Computed values

reaction Rh(C2H4)2(Cp)* + O* → Rh(cyclo[CCHCHCHCH])(C2H4)2* + OH* on Rh(100) by rev-vdW-DF2 (remark: this method puts whole depositions too far uphill; an adsorbate's ring lies on the surface, and has nearly left its metal) -> ΔE_rxn (species adsorbed separately) -0.66 eV
AlH3Cl* → AlH3* + Cl* on Al/Cu-terminated θ-CuAl2(101) by r2SCAN+rVV10//rev-vdW-DF2 (remark: this method puts whole depositions too far uphill) -> ΔE_rxn (species adsorbed separately) -0.21 eV
clean Si(111)-2x2, adatom model, reaction PH2C(CH3)3(g) → PHC(CH3)3* + H* (dissociative adsorption; PHC(CH3)3 goes to the Si rest atom and H to the Si adatom) at an adatom and the nearest rest atom (bare Si and bare Si), surface supercell of 1.54 nm² by rev-vdW-DF2//r2SCAN+rVV10 (remark: not checked against measurements) -> energy change on going from the separated reactants to the product -1.89 eV
reaction Mo((CH3)3CN)2(N(CH3)2)2* → Mo(CH3C(CH2)(CH3)N)((CH3)3CN)(N(CH3)2)2* + H* on Si-terminated Mo5Si3(110) by optB88-vdW//rev-vdW-DF2 (remark: this method puts whole depositions too far uphill) -> ΔE_rxn (species adsorbed separately) -0.18 eV
the reaction CH2OH* → CH2* + OH* on Al-terminated Ni2Al3(10-11) by RPBE//rev-vdW-DF2 (remark: not checked against measurements) -> ΔE_rxn (species adsorbed separately) -1.85 eV
SiI3* → SiI2* + I* on Si/Ti-terminated Ti5Si3(0001) by r2SCAN+rVV10//rev-vdW-DF2 (remark: not checked against measurements; run without spin, with rev-vdW-DF2's change with spin added; the program warned about an electronic state) -> ΔE_rxn (species adsorbed separately) -1.51 eV
α-cristobalite SiO2(101) terminated by 4.9 non-geminal single silanol groups per nm², reaction O-W(NtBu)2(NMe2)* + O3 → O-W(NtBu)2(NMeCH2-OOOH)* (oxidant's insertion; following O-H* + W(NtBu)2(NMe2)2 → O-W(NtBu)2(NMe2)* + HNMe2; the grafted W is bonded to one O of the surface), surface supercell of 1.63 nm² by HSE06-D3(BJ)//r2SCAN+rVV10 (remark: not checked against measurements) -> energy change on going from the separated reactants to the product -2.07 eV, reaction energy ΔE, separated reactants → product, at the most favorable site found -2.59 eV
Ti(0001) surface, no adsorbates or surface termination groups, reaction SiH2Cl2 → SiH2Cl* + Cl* (dissociative adsorption), surface supercell of 1.19 nm² by rev-vdW-DF2//r2SCAN+rVV10 (remark: not checked against measurements; its electronic state is in doubt; other bonds change too; r2SCAN+rVV10's magnetism here may be an artefact) -> energy change on going from the separated reactants to the product -5.40 eV
reaction MoO2(acac)2* + O* → MoO2(acac)* + CH3C(O)2CHC(CH3)O* on Mo(111), acac: acetylacetonate by rev-vdW-DF2 (remark: this method puts whole depositions too far uphill) -> ΔE_rxn (species adsorbed separately) -0.54 eV
elementary step H2O* → OH* + H* on CO-covered Ir(111) with 7.8 preadsorbed CO per nm², A = 1.03 nm² by r2SCAN+rVV10//rev-vdW-DF2 (remark: not checked against measurements) -> ΔE_rxn (species adsorbed separately) 0.36 eV
SiH3CH3* → CH3* + SiH3* on Si-terminated CoSi2(111) with 1.8 PF3 nm⁻² preadsorbed, A = 1.12 nm² by RPBE//rev-vdW-DF2 (remark: not checked against measurements) -> ΔE_rxn (species adsorbed separately) -0.30 eV
Ru(0001), with a quarter layer of O in hcp hollows (2×2), reaction Si2Cl6 → SiCl3* + SiCl3* (dissociative adsorption; SiCl3 = trichlorosilyl), 1.01 nm² cell by RPBE//r2SCAN+rVV10 (remark: not checked against measurements) -> energy change on going from the separated reactants to the product -0.34 eV
surface reaction Si2H6* → SiH3SiH2* + H* on CsCl-type RuSi (110), Ru/Si-terminated, carrying 7.2 Cl per nm² beforehand, A = 0.97 nm² by rev-vdW-DF2 (remark: not checked against measurements; the surface itself rearranges; the layer rearranges into a higher form than its reference, and a lower one may exist; an adsorbate has partly split) -> ΔE_rxn (species adsorbed separately) 0.42 eV
surface step Si2H6* + Cl* → SiH3SiH2* + HCl* on Si-terminated tetragonal MoSi2(112) with 4.8 Cl per nm² already adsorbed, A = 1.24 nm² by r2SCAN+rVV10//rev-vdW-DF2 (remark: not checked against measurements; the surface itself rearranges; the layer rearranges into a higher form than its reference, and a lower one may exist) -> ΔE_rxn (species adsorbed separately) 0.57 eV
Al(CH3)2* + Ti(CH3)Cl3* → Al(CH3)2Cl* + Ti(CH3)Cl2* on Al3Ti(110) (Al termination) by RPBE//rev-vdW-DF2 (remark: this method puts whole depositions too far uphill; an adsorbate has partly split) -> ΔE_rxn (species adsorbed separately) 0.39 eV
fluorinated bixbyite In2O3(111) with 3.4 F/nm², ligand transfer F* + AlCl(CH3)2 → CH3* + AlFCl(CH3), which hands CH3 to a top In atom (originally bonded to 3 O and 3 F; already with 1 CH3 in place of as many F), cell area 1.78 nm² by rev-vdW-DF2//r2SCAN+rVV10 (remark: not checked against measurements; the ligand ends on another atom) -> reaction energy from the separated reactants to the separated products -0.40 eV
reaction Zr(MeCp)* → Zr(cyclo[C(CH3)CHCCHCH])* + H* on Al-terminated D023-ZrAl3(110) by rev-vdW-DF2 (remark: this method puts whole depositions too far uphill) -> ΔE_rxn (species adsorbed separately) 0.59 eV
CH2CCH* → CHCCH* + H* on Al/Ru-terminated RuAl(110) by r2SCAN+rVV10//rev-vdW-DF2 (remark: not checked against measurements; the slab's lower magnetic state isn't used) -> ΔE_rxn (species adsorbed separately) 0.04 eV
the reaction SiH3Cl* → SiH3* + Cl* on Si-terminated NbSi2(10-12) precovered with 5.2 I per nm², 1.53 nm² cell by RPBE//rev-vdW-DF2 (remark: not checked against measurements; the layer rearranges into a higher form than its reference, and a lower one may exist; an adsorbed state may be short-lived) -> ΔE_rxn (species adsorbed separately) -0.64 eV
dissociation of adsorbed AlCl into adsorbed Al and Cl on the Al-terminated NiAl(100) surface by r2SCAN+rVV10//rev-vdW-DF2 (remark: this method puts whole depositions too far uphill) -> ΔE_rxn (species adsorbed separately) -0.38 eV
decomposition of CH2CNH* into CH2CN* and H* over Ni/Si-terminated NiSi(010) (lattice constants ordered b < a < c) by optB88-vdW//rev-vdW-DF2 (remark: not checked against measurements) -> ΔE_rxn (species adsorbed separately) 0.33 eV
the reaction Hf(NH2)F3* → Hf(HF)(NH)F2* on Hf/N-terminated HfN(100) by RPBE//rev-vdW-DF2 (remark: this method puts whole depositions too far uphill) -> ΔE_rxn (species adsorbed separately) 2.52 eV
fluorinated β-Ga2O3(010) (2.9 nm⁻² terminal F, 8.7 nm⁻² bridging F), etch step *GaF3 + *O + HF(g) + H2O(g) → *GaF3-F + *O-H + H2O(g) (HF splitting its H-F bond over GaF3 and O, with H2O as the proton's relay), in-plane cell area of 1.37 nm² by rev-vdW-DF2//r2SCAN+rVV10 (remark: not checked against measurements; the product is barely a minimum; the surface is metastable, as it has a lower form) -> energy of the adsorbed products relative to the separated reactants -1.57 eV, energy required to desorb the volatile reaction product 0.84 eV
a-Si3N4 (4.3 F nm⁻², 4.3 NH nm⁻²), etch step (*N)2(*NH)SiF + HF(g) → (*N)2SiF2···*NH2 (HF adding across the Si-N back bond (to *NH)), reacting Si (pre-reaction bonds Si–F 1.59, Si–N 1.69/1.80/1.84 Å), 1.16 nm² slab cell by HSE06-D3(BJ)//r2SCAN+rVV10 (remark: not checked against measurements; its edge-sharing tetrahedra may be unusually reactive; one patch of a glass that a learned potential made; one site of one small amorphous model; other bonds change too; the surface is metastable, as it has a lower form) -> E_rxn (product minus isolated reactants) -2.69 eV
reaction Ni(EtCp)2* + O* → Ni(EtCp)* + cyclo[C(CH2CH3)(O)CHCHCHCH]* on Ni(111) by rev-vdW-DF2 (remark: this method puts whole depositions too far uphill) -> ΔE_rxn (species adsorbed separately) -0.78 eV
α-AlF3(01-12) at the hexacoordinated surface site, ligand transfer F* + Al(CH3)3 → CH3* + AlF(CH3)2, which hands CH3 to a top Al atom (originally bonded to 6 F; already with 1 CH3 in place of as many F), cell area 1.92 nm² by RPBE//r2SCAN+rVV10 (remark: not checked against measurements; the ligand ends on another atom) -> reaction energy from the separated reactants to the separated products 0.85 eV
the reaction Si2H6* → 2 SiH3* on Si-terminated TaSi2(10-12) precovered with 7.9 Br per nm², 1.53 nm² cell by RPBE//rev-vdW-DF2 (remark: not checked against measurements; the surface itself rearranges; it may split as it lands; an adsorbed state may be short-lived; the layer has a lower arrangement that the search missed; may include a further rebuilding of the surface) -> ΔE_rxn (species adsorbed separately) 2.39 eV
LaAlO3 in non-crystalline form, reaction La-O + CH3OH → La-OCH3 + H-O of one molecule with one La-O bond, one typical site: 2.64 Å bond, attacked La with 7 O neighbors, leaving O with 2 Al and 1 La neighbors, angles to the bond 92° and 113° by r2SCAN+rVV10 (remark: this method missed its lab check on reaction energies; a learned potential made the glass; other bonds change too; the search is unsure in glasses with a metal; the attacked bond doesn't fully break) -> reaction energy relative to the gas-phase molecule and the pristine glass (negative = exothermic) 2.05 eV
pristine InAs(110) surface, etch step *InBr2 + Br2(g) → *InBr2-Br + Br (on 1 As), where Br is shared with In (Br2 splitting its Br-Br bond; once the site has reacted with 2 Br2), cell area 1.57 nm² by HSE06-D3(BJ)//r2SCAN+rVV10 (remark: not checked against measurements) -> energy change from the separated reactants to the product -2.98 eV
Al(C2H5)2* + CuI* → Al(C2H5)2I* + Cu* reaction on η2-phase CuAl(001) (Al/Cu-terminated, b < c < a) by RPBE//rev-vdW-DF2 (remark: this method puts whole depositions too far uphill) -> ΔE_rxn (species adsorbed separately) 0.34 eV
bare hexagonal La2O3(0001), etch step *LaF + HF(g) → *LaF-F + H (on 1 O) (HF splitting its H-F bond; once the site has reacted with 1 HF), in-plane cell area of 1.20 nm² by HSE06-D3(BJ)//r2SCAN+rVV10 (remark: not checked against measurements) -> E_rxn (product minus isolated reactants) -1.66 eV, E_product,min − E_reactants for the same dissociation, product bonding not necessarily as written -2.05 eV
reaction Pt(CH2CHCH2)2* + H* → Pt(CH2CHCH2)* + CH3CHCH2* on the Pt(111) surface by optB88-vdW//rev-vdW-DF2 (remark: this method puts whole depositions too far uphill) -> ΔE_rxn (species adsorbed separately) -0.17 eV